Simulation summary

rhombohedral germanium telluride, B interstitial (Bᵢ) / r2SCAN+rVV10 (remark: the spin is unsure; a lower state may be missing; this charge state isn't settled) / B local moment for q = 0 (PAW sphere): 0.10 μ_B / B local moment for q = -2 (PAW sphere): 0.10 μ_B